DFT results

| formula | system | theory | remark | result |
|---|---|---|---|---|
| MoO₂I₂ on Mo(321) with 10.8 preadsorbed O atoms per nm² | 1.11 nm² surface supercell | RPBE//rev-vdW-DF2 | the same calculation in rev-vdW-DF2 missed its lab check on clean surfaces; the layer rearranges into a higher form than its reference, and a lower one may exist; it may split as it lands | Ead (negative = bound) -1.06 eV; adsorption energy difference from the bare surface (positive if weaker) 3.75 eV |
| SiH₂I₂ adsorbate on Si-terminated NbSi₂(101̄2) bearing 16.3 F atoms nm⁻² | 1.53 nm² surface supercell | r²SCAN+rVV10//rev-vdW-DF2 | the same calculation in rev-vdW-DF2 missed its lab check on clean surfaces; the surface itself rearranges; it may split as it lands; the layer has a lower arrangement that the search missed; may include a further rebuilding of the surface | Ead (negative = bound) -0.46 eV |